{"compound": "N2* on bixbyite Y2O3(111) fluorinated with 3.1 bridging F per nm²", "system": "coverage 0.52 per nm², intact", "method": "r2SCAN+rVV10", "net Bader charge on the adsorbate [e]": -0.01, "vacuum level shift on adsorption [eV]": -0.05}
{"compound": "HCOO adsorbate on Ru(10-15) precovered with ethylcyclopentadienyl at an areal density of 1.8 nm⁻²", "system": "1.69 nm² cell", "method": "rev-vdW-DF2", "net Bader charge on the adsorbate [e]": -0.65, "work function change on adsorption [eV]": -0.08, "highest harmonic wavenumber of the adsorbate [cm-1]": 2927}
{"compound": "AlH(CH3)2 adsorbed on Al-terminated RuAl(100) precovered with 2.5 acac per nm²", "system": "1.61 nm² cell, acac: acetylacetonate", "method": "rev-vdW-DF2", "net Bader charge on the adsorbate [e]": -0.36, "work function change on adsorption [eV]": -0.28, "highest harmonic wavenumber of the adsorbate [cm-1]": 3010}
{"compound": "NH3 on NH-precovered Ir(211) (9.1 NH/nm²)", "system": "1.09 nm² cell", "method": "rev-vdW-DF2", "net Bader charge on the adsorbate [e]": 0.21, "work function change on adsorption [eV]": -0.08, "highest harmonic wavenumber of the adsorbate [cm-1]": 3428}